Task: estimate the a switching path (energies and Berry phases in r2SCAN+rVV10) result for NbO2I [Ama2].
Answer: ideal switching field 3.0 MV/cm

Task: estimate the r2SCAN, for the best-conducting or the mean polarisation result for KB₂P₂ [Pmc2₁].
Answer: energy of the lowest plasmon for the best-conducting or the mean polarisation 2.18 eV

Q: What does phonons alone in PBEsol, at 300 K give for InAg₅Li₂ [I4/mmm]?
A: The mean free path of electrons at 300 K is 21.9 nm.

Task: estimate the r2SCAN+rVV10 result for vacancy-ordered double perovskite HfRb₂Br₆ [Fm-3m].
Answer: density-of-states mass of the electrons 7.61 mₑ, electron mass in the lightest direction 1.64 mₑ, electron mass in the heaviest direction 1.64 mₑ, electrons' distance to the next band at their edge 0.00 eV, density-of-states mass of the holes 5.89 mₑ and hole mass in the lightest direction 1.48 mₑ

Task: estimate the DFT (r2SCAN) result for SnBi₂Se₄ [R3m].
Answer: energy of formation -0.4 eV per atom

Q: What does DFT (r2SCAN) give for ScIrSi [Pnma]?
A: The net moment is 0.0 μB per atom.

Q: What does the Bethe-Salpeter equation (on r2SCAN's bands) give for BaKAs [F-43m]?
A: The binding energy of the lowest singlet exciton by the Bethe-Salpeter equation is 0.379 eV, the height of the first bright exciton above the lowest singlet is 98 meV, the separation of the lowest singlet from the first that isn't dark is 70 meV, the total oscillator strength of the first bright exciton is 0.17 per nm³, the best-polarised oscillator strength of the first bright exciton is 0.2 per nm³ and the height of the lowest singlet exciton above the lowest triplet is 14.8 meV.

Task: estimate the DFT (r2SCAN) result for Ag₃BaSb₂ [P6/mmm].
Answer: net moment 0.0 μB per atom

Task: estimate the hybrid DFT (HSE06) result for NH₄GaF₃ [Fm-3m].
Answer: theoretical least direct gap 5.47 eV

Task: estimate the DFT (r2SCAN) result for PbIn₂Ni₃ [P6/mmm].
Answer: energy of formation -0.1 eV per atom

Task: estimate the optB86b-vdW result for ThNI [P4/nmm].
Answer: energy of formation -1.9 eV per atom

Task: estimate the r2SCAN+rVV10 result for KLiBe2F6 [P1].
Answer: static permittivity 5